First-principles data

Crystal	Space group	Case	Theory	Result
anatase-type TaNO	-	(110) slab, 9.7 Å thick	HSE06	mean NN distance 1.902 Å; extent of the slab's atomic coordinates along the surface normal 8.665 Å; minimum interatomic distance 1.846 Å
AuBiTe	-	(001) surface slab, ca. 10 Å thick, in the ordered crystal's own setting, outermost Bi sites occupied by In	GGA-PBEsol	mean NN distance 2.742 Å; out-of-plane distance between the outermost atoms 8.666 Å; distance from a substituted site to the nearest host atom in the film 2.653 Å
RuIr4	R-3m	(10-11) surface, 4.7 Å film	r²SCAN	mean NN distance 2.561 Å; extent of the slab's atomic coordinates along the surface normal 4.201 Å; minimum interatomic distance 2.534 Å
CuO2Br	-	(11-20) film, about 9 Å thick (on the ordered crystal's own axes), with Ag for the outermost Cu	GGA-PBEsol	mean NN distance 1.968 Å; out-of-plane distance between the outermost atoms 8.055 Å; distance from a substituted site to the nearest host atom in the film 2.062 Å